Simulation summary

- diamond cubic elemental silicon, F–Au complex (Fᵢ–Au_Si), charge state -1, total spin 1/2, point group approx. Cs: PBEsol on HSE06 geometries (remark: a mean over unlike nuclei or directions; sensitive to the k-mesh) integrated spin density summed over all Au sites 0.12 electrons, integrated spin density summed over all F sites 0.01 electrons, integrated spin density summed over all Si sites 0.87 electrons
- LaF₃(0001), surface area of 1.33 nm² per cell: HSE06-D3(BJ)//r²SCAN+rVV10 E_VBM − E_vac of the slab -10.04 eV, lowest unoccupied state of the slab, referenced to the vacuum level -1.01 eV
- amorphous In-Ga-Zn oxide (In:Ga:Zn = 3:1:1), O atom (bonded to 3 In and 1 Zn; 3.53 Å from the defect) at an O vacancy holding one H (charge +1; as H on metal; the missing O was bonded to 3 In and 1 Ga; nearest metals Ga at 2.0 Å, In at 2.3 Å, In at 2.4 Å, In at 2.5 Å and In at 2.9 Å): DFT (r2SCAN) (remark: not checked against measurements; a learned potential made the glass; without the cell's charged background, about 0.2 eV higher per unit of positive charge; with the core hole its sign may differ) initial-state O 1s core-level shift (CLS) from the mean O binding energy in the defect-free film 0.02 eV, O 1s binding energy shift in the initial-state approximation, relative to the same atom without the defect 0.03 eV
- reaction cyclo[CCCHCHCH]* → CHCHCHCC* on Al-terminated θ-CuAl2(001): rev-vdW-DF2 (remark: not checked against measurements; the surface itself rearranges) reaction energy with each species adsorbed separately 0.75 eV
- wurtzite Al₀.₆₇Sc₀.₃₃N with Mg on 12.5% of the cation sites and compensating vacancies on 4.17% of the N sites, σ = 0, single SQS configuration, Al₂₆Sc₁₆Mg₆N₄₆: hybrid DFT (HSE06) (remark: not checked against measurements) lattice parameter a 3.333 Å, c-axis lattice parameter 4.901 Å
- a single Ru adatom on Mo(110), unreacted with the surface: RPBE (remark: the same calculation in r2SCAN+rVV10 missed its lab check) adatom binding energy Eb, free-atom reference (positive = bound) 5.77 eV
- reaction SiCl* + H* → HCl* + Si* on Si-terminated hexagonal MoSi2(10-11): r²SCAN+rVV10//rev-vdW-DF2 (remark: not checked against measurements) reaction energy with each species adsorbed separately 1.44 eV
- Hf₀.₅Zr₀.₅O₂ in the orthorhombic Pbcn structure with 12.5% Te substitution on the cation sublattice, σ = 0, single SQS configuration, Hf₁₄Zr₁₄Te₄O₆₄: DFT (PBEsol) (remark: not checked against measurements) energy difference from the polar Pca2_1 phase, E − E(Pca2_1) 80.3 meV per formula unit